First-principles data

r²SCAN run on AlMg2PdPt2Zr3 in Amm2, orthorhombic finished: volume per atom = 18.5 Å³ per atom
r²SCAN run on LaMoB3 in P21/m finished: magnitude of the Mo quadrupole coupling constant = 1.63 MHz, highest ν_NQR(Mo) = 0.483 MHz
r²SCAN run on Pt2Si2Tb in I4/mmm, tetragonal finished: plasma frequency ω_p = 5.29 eV, root-mean-square Fermi velocity = 5.96 ×10⁵ m/s, λ × ρ_0 = 11.1 ×10⁻¹⁶ Ω m², lowest free-carrier plasma energy = 4.86 eV, maximum Drude plasma frequency = 6.05 eV, resistivity × MFP along the best axis = 9.07 ×10⁻¹⁶ Ω m²
r²SCAN run on Au8Cu2Ge in Immm, orthorhombic finished: mean interband ε″ (800–2500 nm) = 46
r2SCAN+rVV10 run on C32H24N6O2 in P-1, triclinic finished: average electron effective mass = 4.70 m₀
HSE06 run on C19H15ClN2O in P-1, triclinic finished: theoretical minimum direct energy gap = 3.02 eV, theoretical band gap including spin-orbit coupling = 3.02 eV
r2SCAN+rVV10 run on Ag2AsSSe2 in Cmc21, orthorhombic finished: Ag 4d contribution to N(E_F) in states per eV per Ag atom = 0.12, As 4s contribution to N(E_F) in states per eV per As atom = 0.13, As 4p contribution to N(E_F) in states per eV per As atom = 0.11, Se 4p contribution to N(E_F) in states per eV per Se atom = 0.41, S 3p contribution to N(E_F) in states per eV per S atom = 0.28
r2SCAN+rVV10 run on Te4TiV in C2/m, monoclinic finished: net magnetization = 0.00 μB per atom